{"compound": "ordered Ga₀.₇₅Al₀.₂₅As₀.₇₅Sb₀.₂₅ (112̄0)", "space_group": "No. 156", "system": "6.2-Å-thick slab", "method": "PBE+D4", "calculated smallest direct gap [eV]": 0.640}
{"compound": "C1 Nb1 Ti1 (112̄0)", "space_group": "No. 156", "system": "4.6-Å-thick slab", "method": "DFT (PBEsol)", "surface energy [J/m²]": 2.98}